Cu2CdO4 in I41/a, +3% biaxial strain in the (001) plane, other dimensions held by DFT (r2SCAN) → energy relative to the unstrained cell 15.38 meV/atom, mean in-plane stress, positive in tension 7.533 GPa
Zr3PtNiCuAl3 in P-6 by hybrid DFT (HSE06) → density of states within about 0.2 eV of the Fermi level 0.384 states/eV per atom, shear modulus (Hill average) 67.49 GPa, Young's modulus (Hill average) 175.4 GPa, elastic constant C11 231.1 GPa, elastic constant C12 83.94 GPa, elastic constant C13 127.1 GPa
trigonal Al4P2AsSb in P3m1, trigonal by PET-OMat-S (machine-learned potential) → bulk modulus 66 GPa
trigonal AlNdSi2 in P-3m1, trigonal, (0001) in-plane biaxial strain of +2.4%, no out-of-plane cell relaxation by BLYP+U+SOC → density of states within about 0.2 eV of the Fermi level 0.339 states/eV per atom, largest spin moment on one atom 2.844 μB, largest orbital moment on one atom, in size 1.210 μB
K2PdF6 in Fm-3m by SCAN+rVV10 → energy of formation -2.39 eV/atom; vs experiment: K2PdF6 (phase not stated): formation enthalpy = -2040 kJ/mol (298 K)
Ni7Pb in Fm-3m by DFT (PBEsol) → energy of formation 0.15 eV/atom
NiRu7 in P-6m2, -1.5% biaxial strain in the (10-10) plane by GFN1-xTB (tight binding) → energy relative to the unstrained cell 6.600 meV/atom, mean in-plane stress, positive in tension -5.846 GPa
hexagonal NiMnGe in P63/mmc, hexagonal, parallel magnetic moments by rVV10 → volume 12.8 Å³/atom
tetragonal Cu2AuS2 in I4/mmm, tetragonal, same cell size and shape as AuAg2S2 by rev-vdW-DF2 → density of states within about 0.2 eV of the Fermi level 0.286 states/eV per atom
tetragonal Zn4Ag5 in I4/mmm, tetragonal by DFT (r2SCAN) → density 9.284 g/cm³, mean distance to the nearest neighbour 2.763 Å, lattice constant a 2.897 Å, lattice constant c 34.14 Å, mean distance from the Zn site to its first shell of neighbours 2.765 Å
Ni4AgAl5 in P4/mmm by LDA (VWN) (remark: doubtful) → density of states within about 0.2 eV of the Fermi level 0.368 states/eV per atom
triclinic C2H6N10O2 in P-1, triclinic, biaxial ε∥ = +1%, (001) plane by B1WC → calculated smallest direct gap 4.718 eV